DFT results

We ran r²SCAN on tetragonal Pr2Cu2O2TeSe (P4mm) (remark: 4f levels left out) and found that its distance to the convex hull is 29 meV/atom, its crystallographic density Dx is 7.06 g/cc and its ΔHf (incl. SOC) is -2.028 eV per atom.

When monoclinic MnZrTiSe4 (Cm) is calculated with r²SCAN, the mean atomic volume is 21.7 A^3/atom.

We ran r2SCAN+rVV10 on monoclinic Cs3BP2 (C2/c) and found that its electron band mass is 0.69 m0.

We ran HSE on trigonal Sn2GeBr6 (P-3m1) and found that its calculated VBM–CBM gap is 2.44 eV.

We ran r2SCAN shifted to the HSE06 gap on tetragonal Ba2Gd2O5 (P4mm) and found that its E_onset (direct absorption, α = 1/μm) is 4.54 eV, its calculated absorption onset energy minus bandgap is 0.65 eV, its E_onset (direct absorption, α = 10/μm) is 5.34 eV, its 589 nm absorption coefficient due to k-conserving transitions is 0.00 per μm and its ideal PCE at 0.5 μm absorber thickness (direct transitions only) is 0.0 %.

We ran r2SCAN+rVV10 on Tl2ScP2S7 (C2) and found that its average QTAIM charge of Tl is 0.69 e, its average QTAIM charge of Sc is 1.88 e, its average QTAIM charge of P is 1.53 e and its average QTAIM charge of S is -0.90 e.

We ran r2SCAN+rVV10 on tetragonal ordered Rb0.5K0.5LiSe (P4mm) and found that its mean atomic volume is 25.1 A^3/atom.

When trigonal NaU(SO4)2·H2O (P3221) is calculated with r2SCAN+U, the energy offset ΔE to the next same-spin valence band is 0.00 eV.

We ran r²SCAN on tetragonal Ca5Al3 (I4/mcm) and found that its aluminum 3p occupation number per atom is 3.3 and its normalized first moment of the occupied Al 3p projected density of states about EF is -1.15 eV.

We ran GW (G₀W₀@r2SCAN) on monoclinic Bi4Ti3O12 and found that its calculated VBM–CBM gap is 4.04 eV. Experimentally, Bi4Ti3O12 (phase not stated) has a band gap of 2.9 eV (photocatalyst sample).

We ran r2SCAN+rVV10 on orthorhombic K2CaCdBi2 (Ibam) and found that its energy separation ΔE to the next valence band is 0.03 eV.

We ran r²SCAN on CaPd3Ga2 (P6/mmm) and found that its average QTAIM charge of Ca is 1.46 e, its average QTAIM charge of Pd is -0.69 e and its average QTAIM charge of Ga is 0.30 e.